Calculated properties

zinc-blende SiGe (space group F4̄3m, #216) / GGA-PBEsol / average volume per atom 21.2 Å^3/atom
Ga₂Al₃P₅ (space group R3m, #160), under 4 GPa / MACE-MPA-0 (machine-learned potential) / average volume per atom 19.9 Å^3/atom
Zr₃S₂Se₄ (space group P3̄m1, #164), under biaxial strain of +2% in the (0001) plane / rVV10 / average volume per atom 25.8 Å^3/atom
C₆N₆O₃ (space group P6₃/m, #176), under 1 GPa / rVV10 / average volume per atom 12.1 Å^3/atom